Compound  System  Method  Remark  CBM depth below vacuum [eV]
aluminium nitride (AlN)  isolated sheet, +0.8% uniaxial strain along a shortest lattice vector  PBE0@PBE  -  1.82
HfSeO  isolated sheet  rSCAN  doubtful  2.41
SnBiSbSe4  isolated sheet  HSE06@PBE  doubtful  4.88
moly disulfide (MoS2)  isolated sheet  MS2  -  4.30